| formula | space group | system | functional | average lateral strain [%] |
|---|---|---|---|---|
| tetragonal Hg2SSe | P-4m2 | +1% uniaxial strain along [001] | DFT-PBEsol | -0.430 |
| trigonal MnCo2 | P-3m1 | +1% uniaxial strain along [1-100] | DFT-PBEsol | -0.246 |
| monoclinic GeSiN2O | P21 | +1% uniaxial strain along [010] | DFT-PBEsol | -0.086 |
| trigonal Si7C | P3m1 | -1.6% uniaxial strain along [11-20] | DFT-PBE | 0.358 |
| SnSi5C3Ge3 | P3m1 | -0.5% uniaxial strain along [0001] | DFT-PBE | 0.090 |
| 1T-SnSe2 | - | +0.75% uniaxial strain along [11-20] | PBE+D3(BJ) | -0.220 |
| SnGeSSe3 | P3m1 | +1% uniaxial strain along [1-100] | r2SCAN+D3(BJ) | -0.305 |
| δ3-MoN | - | -2% uniaxial strain along [0001] | DFT-PBE | 0.685 |
| hexagonal ZrZnP | P-62m | +1.2% uniaxial strain along [0001] | DFT-PBE | -0.405 |
| tetragonal NiCu8Sb3 | I-4m2 | +0.5% uniaxial strain along [001] | DFT-PBEsol | -0.173 |
| rhombohedral RuCo2NiSi8 | R3m | -3% uniaxial strain along [11-20] | DFT-r2SCAN | 1.133 |
| tetragonal Fe3Pt2Ni3 | P4mm | -4.5% uniaxial strain along [110] | DFT-PBEsol | 1.251 |